Simulation summary

| Formula | Space group | System | Functional | Result | experiment |
|---|---|---|---|---|---|
| Zn2SSe | R3m | - | DFT-PBEsol | lowest optical phonon at the zone centre (negative if imaginary) 60.92 cm⁻¹ | - |
| arsenic(III) oxide | P-3m1 | - | DFT-PBEsol | lowest optical phonon at the zone centre (negative if imaginary) -221.3 cm⁻¹; mean electronic relative permittivity 11.17; long-wavelength refractive index (mean over directions) 3.342 | As2O3 (claudetite): refractive index = 1.92 (biaxial crystal) |
| Al₃InN₄ | P3m1 | on the lattice of InGa3N4 | PET-MAD-S 1.6 (machine-learned potential) | lowest optical phonon at the zone centre (negative if imaginary) 103.0 cm⁻¹ | - |
| Ga₅P₄As | Cm | - | GFN1-xTB (tight binding) | lowest optical phonon at the zone centre (negative if imaginary) 67.17 cm⁻¹ | - |